olivine-type LiMgPO₄ / PBE0 / calculated smallest valence-to-conduction band separation at the same k-point 8.34 eV
rocksalt LaN (space group #225) / HSEsol / calculated smallest valence-to-conduction band separation at the same k-point 0.54 eV